Formula & System & Method & Remark & Result \\
\hline
Cl-terminated α-cristobalite SiO2(101) (4.9 Cl/nm²) & reaction Cl* + Hf(MeCp)2Me(OMe) → Me* + Hf(MeCp)2Cl(OMe) (Hf(MeCp)2Me(OMe) = methoxo(methyl)bis(methylcyclopentadienyl)hafnium), 1.63 nm² cell & r²SCAN+rVV10 & not checked against measurements & reaction energy (from the separated reactants to the adsorbed products) -1.84 eV; reaction energy (from the separated reactants to the separated products) -1.28 eV; desorption energy of the gaseous product 0.57 eV \\
amorphous HfO2 with 6.7 OH per nm² & reaction [C8H17O3P]H* + Hf(NMe2)4 → [C8H17O3P]Hf(NMe2)3* + HNMe2 (Hf(NMe2)4 = tetrakis(dimethylamido)hafnium) at a full inhibitor layer of octylphosphonic acid (bound by OctPO3H2 + OH* → PC8H17O3* + H* + H2O; 5.0 per nm²), 1.19 nm² cell, gas at 10 Pa & transition-state theory on optB88-vdW//r²SCAN+rVV10 & not checked against measurements; from a constrained structure, not a true saddle; one patch of a glass that a learned potential made; the reference layer relaxed to a lower form; with estimated vibrations & Arrhenius activation energy of the reaction from the adsorbed state (250 °C) 7.48 eV; log10 of the rate constant of the reaction from the adsorbed state in s⁻¹ (250 °C) -64.5; log10 of the reaction probability per collision (250 °C) -76.7 \\
bare TiN(100) & reaction [I]* + Ru(EtCp)2 → EtCp* + [I]Ru(EtCp)* (Ru(EtCp)2 = bis(ethylcyclopentadienyl)ruthenium) at a full inhibitor layer of iodoethane (bound by EtI → C2H5* + I*; 1.7 per nm²), less one molecule per cell,, 1.78 nm² cell & r²SCAN+rVV10 & - & Bader charge of the reacting Ti atom at the transition state 1.87 e; Bader charge of the reacting I atom at the transition state -0.64 e; Bader charge of the reacting Ru atom at the transition state 0.67 e \\
0.50 ML O/W(110) in the (2×1) phase (3-fold hollow sites) & reaction Mo(CO)6 → Mo(CO)5* + CO*, 1.13 nm² cell, gas at 10 Pa & transition-state theory on r²SCAN+rVV10 & this method missed its lab check on sticking probabilities; a bond of the adsorbed molecule is much longer than in the gas; the product can fall back, so it assumes a further step that takes 1 s & log10 of the net rate per site in s⁻¹, ignoring competing reactions (150 °C) 1.3; log10 of the net rate per site in s⁻¹, ignoring competing reactions (250 °C) -1.8; log10 of the net rate per site in s⁻¹, ignoring competing reactions (350 °C) -3.8; log10 of the net rate per site in s⁻¹, ignoring competing reactions (450 °C) -5.3 \\
(2×2) oxygen-covered Ru(0001) surface (¼ ML in threefold hcp sites) & reaction Ru(tmm)(CO)3 → C7H5O3Ru* + H* (by C-H scission, on the surface's metal atoms; Ru(tmm)(CO)3 = tricarbonyl(trimethylenemethane)ruthenium) at a full inhibitor layer of (dimethylamino)trimethylsilane (bound by SiMe3(NMe2) → SiC3H9* + C2H6N*; 1.1 per nm²), 1.76 nm² cell & r²SCAN+rVV10 & not checked against measurements; no path to this product was searched; the inhibitors move aside, over an unknown barrier & reaction energy (from the separated reactants to the adsorbed products) -2.16 eV \\
Cu (110), bare & reaction MoCl5 → MoCl4* + Cl*, 1.08 nm² cell, gas at 10 Pa & transition-state theory on rev-vdW-DF2//r²SCAN+rVV10 & this method missed its lab check on sticking probabilities; the saddle may be that of another motion & Arrhenius activation energy of the reaction from the adsorbed state (250 °C) 0.21 eV; log10 of the rate constant of the reaction from the adsorbed state in s⁻¹ (250 °C) 10.7; log10 of the reverse rate constant in s⁻¹ (250 °C) 4.5; log10 of the reaction probability per collision (250 °C) 0.0 \\